With TASK, we obtain for O_i near the a-Al$_2$O$_3$/a-InGaZn$_4$O$_7$ interface (depth of 4.4 Å in amorphous Al$_2$O$_3$ from interface 1, 3 Al neighbor(s) in charge state +2, 4 Al neighbor(s) in charge state -2) (remark: one site in one model; a metastable level in HSE06; the glass itself may hold the carrier; the same calculation in HSE06 missed its lab check) a Fermi level above the amorphous InGaZn$_4$O$_7$ VBM at which charge states -1 and -2 have equal formation energy of 0.09 eV.